Compound, Symmetry, Case, Theory, Remark, "Vertical luminescence energy for conduction-band electron capture, initial defect charge -2 [eV]", "Vertical defect-to-conduction-band transition energy, initial charge -3 [eV]", Vertical photoluminescence energy for hole capture at charge -3 [eV], E_abs for hole photoemission to the valence band from q = -2 (vertical) [eV]
beta-Si3N4, P63/m, "technetium replacing silicon, M_tot = 1 μ_B at q = -2, M_tot = 0 μ_B at q = -3, metastable state at q = -2", HISS, one charge is never the lowest (negative U); such values missed their lab check, 1.94, 3.47, 3.15, 4.68